{"formula": "a perfect crystal of fcc Cu", "case": "pulled normal to (335) at 0 K with the lateral lattice held and no shear, in its smallest cell, which allows no slip", "xc": "DFT-PBEsol", "remark": "not checked against measurements", "ideal strength in tension, taken as the highest normal stress [GPa]": 24.6}
{"formula": "MoSi2", "sg": "I4/mmm", "case": "one O atom captured by the Si monovacancy, O with 2 Si and 1 Mo neighbors, including Si vacancy formation, chemical potentials from gaseous O2 for O and the pure element for Si", "xc": "PBEsol on rescaled r2SCAN geometries", "remark": "not checked against measurements; vacancy energies converge slowly with the cell's size in this crystal", "E_sol (no ZPE) [eV]": 1.52, "solution energy including r2SCAN zero-point energy [eV]": 1.55}
{"formula": "TiSi2", "sg": "Fddd", "case": "Be diffusing interstitially, a is the shortest and c the longest lattice vector", "xc": "DFT-r2SCAN", "QTAIM charge of Be in the ground-state configuration [e]": 1.32, "μ(Be) in the lowest-energy state [Bohr magnetons]": 0, "relaxation volume in the lowest-energy state [Å³]": 9.2, "nearest beryllium-silicon separation in the lowest-energy state [Å]": 2.03, "nearest beryllium-titanium separation in the lowest-energy state [Å]": 2.50}
{"formula": "2H-AlN", "case": "pair made of Zr substituting for Al and O substituting for N (Zr_{Al}–O_{N}), charge +1, spin 1/2, about Cs symmetry, nucleus: N with 3 Al at 1.87 to 1.88 Å and 1 Zr at 2.21 Å, 2.21 Å from the atom with the most spin", "xc": "PBEsol on HSE06 geometries", "¹⁴N isotropic hyperfine coupling constant [MHz]": -2.62, "axial part b of the ¹⁴N hyperfine interaction (A∥ = a_iso + 2b) [MHz]": 1.78, "¹⁴N quadrupole coupling constant e²qQ/h [MHz]": 0.32, "local spin population from Voronoi analysis [electrons]": 0.057}
{"formula": "hexagonal La2O3", "sg": "P-3m1", "case": "Zr on La's site next to interstitial O, in its lowest form at each charge", "xc": "DFT-HSE06", "remark": "the supercell may bias an open shell's anisotropy; not checked against measurements", "dE_f/dε_∥ ((001) biaxial strain, tension positive, charge state +2, E_F = E_VBM) [meV/%]": 40, "lowest slope of formation energy vs. tensile strain among defect orientations, uniaxial stress along [100], charge +2, Fermi level at the valence band maximum [meV/%]": -37, "maximum strain derivative of the defect formation energy over orientations, uniaxial tension along [100], charge state +2, Fermi level at the VBM [meV/%]": 61}
{"formula": "gaseous SiMe3Br", "case": "name: bromotrimethylsilane", "xc": "binary-encounter-Bethe (BEB) theory on G0W0 levels//ωB97X-D3(BJ)", "remark": "not checked against measurements", "incident electron energy at maximum ionization cross section [eV]": 66}
{"formula": "Ti(CH3)Cl on the mixed silicon/titanium-terminated Ti5Si3 (0001) surface", "xc": "rev-vdW-DF2", "remark": "the program warned about an electronic state", "net Bader charge of the adsorbate [e]": 0.03, "work function shift on adsorption at 1 adsorbate per 1.44 nm² [eV]": -0.18, "highest harmonic wavenumber of the adsorbate [1/cm]": 2928}
{"formula": "SrO", "sg": "Fm-3m", "case": "cleavage along the (110) plane, cleaved between atomic layers 1.82 Å apart, each surface terminated by both Sr and O", "xc": "DFT-r2SCAN", "decohesion stress at 0.15 Å opening without atomic relaxation [GPa]": 7.78, "decohesion stress at 0.3 Å opening without atomic relaxation [GPa]": 12.7, "decohesion stress at 0.45 Å opening without atomic relaxation [GPa]": 15.5, "decohesion stress at 0.6 Å opening without atomic relaxation [GPa]": 16.7, "decohesion stress at 0.68 Å opening without atomic relaxation [GPa]": 16.8, "decohesion stress at 0.8 Å opening without atomic relaxation [GPa]": 16.6}
{"formula": "cation-codoped polar orthorhombic Hf0.5Zr0.5O2 containing Si (3.12% of cation sites) and Ce (3.12% of cation sites)", "case": "relaxed lattice parameters and positions (zero stress), one Hf15Zr15SiCeO64 SQS, no configurational averaging", "xc": "r2SCAN+rVV10", "average AIM (Bader) charge of Si [e]": 3.27, "average AIM (Bader) charge of Hf [e]": 2.73, "average AIM (Bader) charge of Zr [e]": 2.69, "average AIM (Bader) charge of Ce [e]": 2.41, "average AIM (Bader) charge of O [e]": -1.36}
{"formula": "a shorted capacitor of polar (Pca21) Hf0.5Zr0.5O2 (001) between N-ended TiN(111) electrodes", "case": "8 cation planes thick, ordered alloy, rock-salt TiN strained to fit the film, abrupt single-domain model, polarization counted from cubic fluorite, with 1/2 O added and 1/2 H added for each outermost cation at its top interface, polarized toward the top interface", "xc": "r2SCAN+rVV10", "remark": "not checked against measurements", "bulk value of the average out-of-plane cation–anion polar shift [Å]": 0.29}
{"formula": "one Mo interstitial in carbon-doped oxide (SiCOH) with one in four bridges being CH2", "case": "charge state q = 0, lowest-energy site per supercell, averaged over supercells", "xc": "r2SCAN+rVV10 on r2SCAN geometries", "remark": "not checked against measurements; the glass is a bond-switching model", "solution energy relative to a free Mo atom [eV]": -1.47}
{"formula": "the reaction Co(Me-amd)2* → Co(CH3NC(CH2)NCH3)(Me-amd)* + H* on Si-terminated CoSi2(111) precovered with 6.1 Co per nm²", "case": "1.49 nm² cell, Me-amd: N,N'-dimethylacetamidinate", "xc": "RPBE//rev-vdW-DF2", "remark": "the program warned about an electronic state", "activation energy from the adsorbed reactant [eV]": 0.73, "transition-state energy referenced to the vapor-phase reactant [eV]": -0.49}
{"formula": "N ingress at the Si-terminated (011) face of IrSi", "case": "b<a<c axes, the most weakly bound of 4 adsorbed N atoms per cell (5.1 atoms/nm²), the others staying on the surface, from the minimum-energy site at the surface to the minimum-energy site in the 0–2.15 Å depth range", "xc": "BEEF-vdW on rescaled rev-vdW-DF2 geometries", "remark": "not checked against measurements; the layer reconstructs the surface, and other reconstructions may be lower; metastable, as a structure with two adatoms bonded lies lower; a whole plane shifted sideways, so it may depend on the slab's size; the saddle leads to a state with another adatom moved", "overall energy barrier without zero-point correction [eV]": 2.56}
{"formula": "rhombohedral LaAlO3", "case": "W substituting for Al (W_{Al})", "xc": "DFT-HSE06", "d_min(W–O), q = +3 [Å]": 1.89, "off-center distance of the W dopant, charge state +3 [Å]": 0.00, "d_min(W–O), q = +2 [Å]": 1.89, "off-center distance of the W dopant, charge state +2 [Å]": 0.00, "d_min(W–O), q = +1 [Å]": 1.97, "off-center distance of the W dopant, charge state +1 [Å]": 0.00}
{"formula": "α-quartz GeO2", "sg": "P3121", "case": "pair made of N substituting for O and Al substituting for Ge (N_{O}–Al_{Ge}), most stable geometry for each charge state", "xc": "DFT-HSE06", "remark": "the pair may not be bound; the supercell may bias an open shell's anisotropy; not checked against measurements", "thermodynamic transition level ε(0/-1) relative to the valence band maximum at a hydrostatic volumetric strain of -1.5% [eV]": 2.984, "thermodynamic transition level ε(0/-1) relative to the valence band maximum at a hydrostatic volumetric strain of +1.5% [eV]": 3.009, "CTL (0/-1) referenced to the valence band edge, -2% in-plane biaxial strain on (001) [eV]": 2.967, "CTL (0/-1) referenced to the valence band edge, +2% in-plane biaxial strain on (001) [eV]": 3.003, "ε(0/-1) − E_VBM for the lowest-energy orientation under [100] uniaxial stress at -1% strain [eV]": 3.009, "ε(0/-1) − E_VBM for the lowest-energy orientation under [100] uniaxial stress at +1% strain [eV]": 3.003}
{"formula": "monoclinic HfO2", "case": "pair made of W substituting for Hf and La substituting for Hf (W_{Hf}–La_{Hf}), most stable geometry for each charge state", "xc": "DFT-HSE06", "remark": "not checked against measurements", "relaxation volume ΔV_rel of the 0 charge state [Å³]": 8.8}
{"formula": "gaseous ZrClBr", "case": "name: bromochlorozirconium", "xc": "binary-encounter-Bethe (BEB) theory on G0W0 levels//ωB97X-D3(BJ)", "remark": "not checked against measurements", "total cross section for ionization by electron impact at 50 eV [Å²]": 13.2, "total cross section for ionization by electron impact at 70 eV [Å²]": 13.3, "total cross section for ionization by electron impact at 100 eV [Å²]": 12.4, "total cross section for ionization by electron impact at 200 eV [Å²]": 9.36, "total cross section for ionization by electron impact at 500 eV [Å²]": 5.28, "total cross section for ionization by electron impact at 1000 eV [Å²]": 3.15}
{"formula": "gas-phase reaction Co(acac)2 + HI → Co(acac)I + acacH", "case": "Hacac: acetylacetone (enol), acac: acetylacetonate", "xc": "transition-state theory with Eckart tunneling on ωB97M-V//ωB97X-D3(BJ)", "remark": "this method missed its lab check on rates; overstated, as the saddle lies below the reactants", "log10 of the fraction of collisions leading to reaction at 100 °C (high-pressure limit)": -3.3, "log10 of the fraction of collisions leading to reaction at 200 °C (high-pressure limit)": -3.4, "log10 of the fraction of collisions leading to reaction at 300 °C (high-pressure limit)": -3.5, "log10 of the fraction of collisions leading to reaction at 400 °C (high-pressure limit)": -3.6}
{"formula": "reaction Ru(Me-amd)2(CO)2* → Ru(Me-amd)2(CO)* + CO* on Ru(0001) precovered with 1.9 Me-amd per nm²", "case": "1.59 nm² cell, Me-amd: N,N'-dimethylacetamidinate", "xc": "RPBE//rev-vdW-DF2", "remark": "no saddle, as the path falls straight to the products; the reactant is unbound in this method, so this means little", "forward barrier on the proposed reaction coordinate, measured from the adsorbed reactant [eV]": 0.34}
{"formula": "C-type Y2O3", "case": "Cu substituting for Y (Cu_{Y}), Y site type: 6 × O at mean 2.28 Å, spin polarization 2 μB at q = 0 and 1 μB at q = -1, metastable minimum used for q = 0", "xc": "DFT-r2SCAN", "remark": "the host also self-traps holes; such energies were too low in their lab check", "photon energy of vertical emission on hole capture at charge -1, if radiative [eV]": 0.13, "vertical valence-band-to-defect transition energy, initial charge 0 [eV]": 2.31}
{"formula": "gas-phase dissociative electron attachment e⁻ + CrCp(CO)2(NO) → CrCp(CO)(NO)⁻ + CO", "xc": "r2SCAN-D4//ωB97X-D3(BJ)", "remark": "not checked against measurements; the double hybrid and the other functionals disagree", "thermodynamic threshold (T = 0 K) [eV]": 0.63}
{"formula": "Si2Cl6 adsorbed on the PF3-precovered (3.4 nm⁻²), Co/Si-terminated CoSi(100) surface", "case": "periodic surface cell of 1.17 square nanometres", "xc": "optB88-vdW//rev-vdW-DF2", "remark": "the same calculation in rev-vdW-DF2 missed its lab check on clean surfaces; an adsorbed state may be short-lived", "E_ads − E_ads(clean surface), positive if weaker [eV]": 0.52}
{"formula": "interstitially incorporated Y in amorphous TiO2", "case": "net charge +3, mean of the cells", "xc": "PBEsol on r2SCAN geometries", "remark": "not checked against measurements; a learned potential made the glass; a lower path may be missing", "E_m for migration 10 Å away from the lowest-energy site [eV]": 3.01}
{"formula": "monoclinic ZrO2(-111) hydroxylated to 4.5 bridged OH groups/nm²", "case": "O atom (bonded to C, and to Zr of the surface; accepting an H bond from O) of intact adsorbed CF3COOH, coverage = 0.75/nm2", "xc": "r2SCAN ΔSCF on r2SCAN+rVV10 geometries", "remark": "not checked against measurements; at best metastable, as a reacted form is lower; a bond of the surface opens", "O 1s binding energy minus that of O bonded to C in gaseous CF3COOH [eV]": -3.40, "O 1s binding-energy shift excluding final-state relaxation, relative to O bound to C in gaseous CF3COOH [eV]": -1.27, "final-state contribution to the O 1s core-level shift relative to O bonded to C in gas-phase CF3COOH [eV]": -2.13}
{"formula": "amorphous In-Ga-Zn oxide (In:Ga:Zn = 10:1:1)", "case": "O atom (neighbours Ga at 1.81 Å (which has 4 O), Zn at 1.88 Å (4 O), In at 2.15 Å (5 O); 3.6 Å from the defect) at an O vacancy (charge 0; the missing O was bonded to 2 In and 1 Ga; nearest metals In at 1.7 Å, Ga at 1.8 Å, In at 2.6 Å, Zn at 3.7 Å and Ga at 3.8 Å), 1 eV broadening, energy scale calibrated to ZnO's measured peak", "xc": "r2SCAN with a full core hole", "remark": "not checked against measurements; a learned potential made the glass", "cross section at the 1st of 3 maxima in the O K-edge NEXAFS spectrum [Mb]": 1.16, "O K-edge XAS intensity at the top of peak 2 of 3 (as a cross section) [Mb]": 0.73, "O K-edge XAS peak height (absolute cross section, 3rd of 3 peaks) [Mb]": 0.47}
{"formula": "zinc-blende GaAs", "sg": "F-43m", "case": "Ga on As's site next to O on As's site, charge 0, spin 1/2, about C1 symmetry, nucleus: As with 4 Ga at 2.46 to 2.52 Å, 3.77 Å from the atom with the most spin", "xc": "DD-PBE0 on HSE06 geometries", "remark": "the isotropic part lacks core polarization", "A_iso(⁷⁵As) [MHz]": 59.6, "axial hyperfine interaction parameter b for ⁷⁵As (where A∥ = a + 2b) [MHz]": 26.4}
{"formula": "h-BN", "sg": "P63/mmc", "case": "B on N's site next to Be on B's site, at the measured lattice, charge 0, spin 1/2, about Cs symmetry, nucleus: Be with 3 N at 1.59 to 1.92 Å, part of the defect, 2.15 Å from the atom with the most spin", "xc": "DFT-HSE06", "⁹Be isotropic hyperfine interaction constant a [MHz]": -6.49, "dipolar hyperfine coupling constant T of ⁹Be (A∥ = a_iso + 2T) [MHz]": -1.63, "local spin population from Voronoi analysis [electrons]": 0.088, "s-projected spin magnetization within the atom's PAW sphere [electrons]": 0.005, "p contribution to the site's PAW-sphere spin magnetisation [electrons]": 0.029}
{"formula": "monoclinic Ga2O3", "case": "pair made of Zr substituting for Ga and Li substituting for Ga (Zr_{Ga}–Li_{Ga}), charge 0, spin 1/2, on the Ga site with 4 O at a mean 1.84 Å and the Ga site with 6 O at a mean 2.00 Å, about C1 symmetry, nucleus: O with 2 Ga at 1.89 to 2.00 Å and 1 Li at 1.94 Å, with the most spin", "xc": "DFT-HSE06", "¹⁷O hyperfine coupling (A_xx + A_yy + A_zz)/3 [MHz]": -60.5, "anisotropic ¹⁷O hyperfine coupling constant b (A∥ = a + 2b) [MHz]": -126, "¹⁷O C_Q [MHz]": -12.4, "EFG asymmetry (V_xx − V_yy)/V_zz": 0.54, "local spin population from Voronoi analysis [electrons]": 0.825, "s-projected spin magnetization within the atom's PAW sphere [electrons]": 0.013}
{"formula": "Al/Cu-terminated θ-CuAl2(101) slab with adsorbed NH3", "case": "periodic surface cell of 1.41 square nanometres", "xc": "harmonic free energies on r2SCAN+rVV10//rev-vdW-DF2", "remark": "not checked against measurements; rough, and ignores reactions", "θ_eq(200 °C, 10 Pa NH3) [per nm²]": 0.0, "θ_eq(300 °C, 10 Pa NH3) [per nm²]": 0.0, "θ_eq(400 °C, 10 Pa NH3) [per nm²]": 0.0}
{"formula": "the transition state of the gas-phase ligand exchange Al(CH3CH(CH3)O)(CH3)2 + SiCl(CH3)3 → Al(CH3)2Cl + Si(CH3)3(OCH(CH3)2)", "case": "singlet path", "xc": "ωB97X-D3(BJ)", "magnitude of the imaginary wavenumber [1/cm]": 90, "Hirshfeld group charge Q of the atoms originating from the first reactant [e]": -0.07}
{"formula": "GaN(10-10) with each surface Ga terminated by one F and each surface N by one H", "case": "etch step *NH + HF(g) → F (on 1 Ga) + *NH-H (HF splitting its H-F bond), lateral cell size: 0.99 nm²", "xc": "r2SCAN+rVV10", "remark": "the product has a lower form; charges from the smooth valence density", "overall Bader (AIM) charge on the atoms of gas-phase origin with the products adsorbed on the surface [e]": -0.19}
{"formula": "one additional Ag atom in an H-free amorphous SiOC network with 9% C", "case": "net charge +1, mean of the cells", "xc": "PBEsol on r2SCAN geometries", "remark": "not checked against measurements; the glass is a bond-switching model", "E_m for migration 10 Å away from the lowest-energy site [eV]": 0.72}